Simulation summary

## Hf₂S [P6₃/mmc, no. 194], (11-20) face, 10.0 Å film
DFT (r2SCAN) results
surface energy: 1.96 J/m2

## Mo₂RhNi [Pmmm, no. 47], (110) face, 11.0 Å film
HISS results
work function: 4.94 eV